Computed values

With r2SCAN+rVV10, we obtain for polar orthorhombic ZrO2 (space group 29) with cation-site Gd at 12.5% and compensating O vacancies on 3.12% of the O sublattice (clamped to the polar phase's (111) plane at 0% biaxial strain, in its own lowest orientation, one quasi-random Zr28Gd4O62 cell) an average Bader charge of Gd of 2.21 e, an average Bader charge of Zr of 2.68 e and an average Bader charge of O of -1.35 e.